Simulation summary

With PBEsol on HSE06 geometries, we obtain for the N–Ge complex (N_O–Ge_La) in hexagonal lanthana [P3̄m1, no. 164] (charge +1, spin 1/2, on the O site with 4 La at a mean 2.39 Å, about C1 symmetry, nucleus: La with 7 O at 2.34 to 2.88 Å and 1 N at 3.04 Å, 3.04 Å from the atom with the most spin) (remark: this charge is never the stable one; the isotropic part lacks core polarization) an A_iso(¹³⁹La) of -13.0 MHz and an anisotropic ¹³⁹La hyperfine coupling constant b (A∥ = a + 2b) of -0.34 MHz.